RPBE//r²SCAN+rVV10 run on OH/H-terminated Si(100)-(2×1) (one of each per dimer, all OH on the same side of the dimer row), reaction O-H* + Ta(NMe2)5 → O-Ta(NMe2)4* + HNMe2 (first ligand exchange), 1.18 nm² supercell (remark: not checked against measurements) finished: reactant Ead (negative for exothermic adsorption) = 1.36 eV, ΔE_rxn (separated reactants → separated products) = -0.25 eV, energy of the separated products relative to the separated reactants for the best site identified = -0.51 eV, E(adsorbed products before desorption) − E(separated reactants) = 0.22 eV, E_des of the gas-phase product = -0.47 eV
rev-vdW-DF2//r²SCAN+rVV10 run on 4H-SiC(000-1), with one F on each top C atom, etch step (*Si)3CF + H(g) → (*Si)2CHF + *Si• (H• breaking the C-Si back bond, from the C side), 0.98 nm² cell (remark: not checked against measurements; on the hexagonally stacked one of this polytype's two terraces) finished: initial-state adsorption energy Ead (negative for binding) = -0.04 eV, reaction energy ΔEr (product relative to isolated reactants) = -0.17 eV, energy change on forming the product from the separated reactants at the most favourable site identified = -0.53 eV
rev-vdW-DF2//r²SCAN+rVV10 run on dimerized Si0.5Ge0.5(100)-(2×1) with all dimer atoms singly capped by hydrogen, etch step (*Ge)2(*SiH)Ge• + CF4(g) → (*Ge)2(*SiH)GeF + CF3(g) (the dangling bond taking F from CF4), 1.22 nm² surface cell (remark: not checked against measurements; one random arrangement of the alloy) finished: initial-state adsorption energy Ead (negative for binding) = -0.16 eV, ΔE (separated reactants → separated products) = 0.70 eV, ΔE_rxn from isolated reactants to adsorbed products (before desorption) = 0.52 eV, desorption energy E_des of the volatile product = 0.18 eV
ωB97M-V//r²SCAN+rVV10 run on Si3N4(0001) (β phase) covered by NH2 at 6.0 per nm² and NH at 6.0 per nm², etch step (*N)2(*NH)Si(NH2) + HBr(g) → (*N)2(*NH)SiBr + NH3(g) (HBr replacing NH2), 1.50 nm² surface cell (remark: not checked against measurements; a proton is already shared or passed in the adsorbed state) finished: binding energy of the reactant on the surface before reaction (negative if bound) = -1.07 eV
RPBE//r²SCAN+rVV10 run on amorphous SiO2 surface with 4.1 OH groups per square nanometer, reaction O-SiH2Me* + H2O → O-SiHMe(OH)* + H2 (co-reactant's ligand exchange; following O-H* + SiH3Me → O-SiH2Me* + H2; the grafted Si is bonded to one O of the surface), 1.45 nm² supercell (remark: not checked against measurements; one patch of a glass that a learned potential made) finished: reactant Ead (negative for exothermic adsorption) = -0.26 eV, ΔE_rxn (separated reactants → separated products) = -1.04 eV, energy of the separated products relative to the separated reactants for the best site identified = -0.97 eV, E(adsorbed products before desorption) − E(separated reactants) = -1.04 eV, E_des of the gas-phase product = 0.00 eV
HSE06-D3(BJ)//r²SCAN+rVV10 run on hydrogen-passivated (2×1) reconstruction of the germanium (001) surface, outside the reaction site, reaction Ga(C2H5)3(g) → Ga(C2H5)2* + C2H5* (dissociative adsorption) at the two atoms of one dimer (bare Ge and bare Ge), 2.56 nm² surface cell (remark: not checked against measurements) finished: pre-reaction adsorption energy, negative when bound = -1.12 eV, ΔE_rxn from the separated reactants to the product = -2.69 eV
rev-vdW-DF2//r²SCAN+rVV10 run on hydroxylated α-Al2O3(0001) with 15.3 bridging OH per nm², reaction O-H* + Si(NMe2)4 → O-Si(NMe2)3* + HNMe2 (first ligand exchange), 1.37 nm² supercell (remark: not checked against measurements) finished: reactant Ead (negative for exothermic adsorption) = -0.78 eV, ΔE_rxn (separated reactants → separated products) = -0.41 eV, energy of the separated products relative to the separated reactants for the best site identified = -0.49 eV, E(adsorbed products before desorption) − E(separated reactants) = -0.86 eV, E_des of the gas-phase product = 0.46 eV
rev-vdW-DF2//r²SCAN+rVV10 run on m-HfO2(-111) fluorinated to 18.3 F per nm², ligand transfer F* + CF3COOH → CF3COO* + HF, which hands CF3COO to a top Hf atom (originally bonded to 5 F and 3 O), 1.31 nm² surface cell (remark: not checked against measurements; the starting site has a lower form; the surface is metastable, as it has a lower form) finished: binding energy of the reactant on the surface before reaction (negative if bound) = -0.97 eV
rev-vdW-DF2//r²SCAN+rVV10 run on bare (0001) face of hexagonal-phase La2O3, etch step *LaBr2 + HBr(g) → *LaBr2-Br + H (on 1 O), where Br is shared with La (HBr splitting its H-Br bond; once the site has reacted with 2 HBr), 1.20 nm² surface cell (remark: not checked against measurements) finished: initial-state adsorption energy Ead (negative for binding) = -0.33 eV, reaction energy ΔEr (product relative to isolated reactants) = -2.03 eV
ωB97M-V//r²SCAN+rVV10 run on fluorinated bixbyite In2O3(111), F areal density 3.4 × 10¹⁴ cm⁻², ligand transfer F* + HCl → Cl* + HF, which hands Cl to a top In atom (originally bonded to 3 O and 3 F), 1.78 nm² surface cell (remark: not checked against measurements; the reagent may bind far more strongly at the surface's O) finished: binding energy of the reactant on the surface before reaction (negative if bound) = -0.20 eV